Calculated properties

Calculations on a Hf atom (in C4H13HfN2O; bonded to O and 2 N, and to 3 O of the surface) of the adsorbed product of the step O-Hf(NMe2)3* + H2O → O-Hf(NMe2)2(OH)* + HNMe2 (earlier: Hf(NMe2)4 binds at O-H and loses NMe2 as HNMe2) on hydroxylated hexagonal La2O3(0001) with a surface OH concentration of 10.0 × 10¹⁴ cm⁻² (coverage 0.83 per nm²) with HSE06 ΔSCF on r²SCAN+rVV10 geometries (remark: its lab check passed, but had no case like this; one of several forms of this termination; the surface is metastable, as it has a lower form; its calibration, in a metal, may not carry over; the product may have lower forms; a little less sure, as it converged slowly; less sure for a transition metal in a compound) yield a core-level Hf 4f7/2 binding energy (from the vacuum level of the adsorbate-free surface, calibrated to one measured line) of 18.87 eV.
With PBEsol ΔSCF on r²SCAN+rVV10 geometries, we obtain for a surface Hf atom (bonded to 5 O, and to O of the adsorbate; 2.0 Å below the adsorbate-free surface's top heavy atom) beside intact adsorbed EtOH on pristine am-HfO2 surface (coverage 0.84 per nm²) (remark: its lab check passed, but had no case like this; one small patch, and a learned potential made the glass; its calibration, in a metal, may not carry over; at best metastable, as a reacted form is lower; less sure for a transition metal in a compound) a core-level Hf 4f7/2 binding energy (from the vacuum level of the adsorbate-free surface, calibrated to one measured line) of 21.54 eV.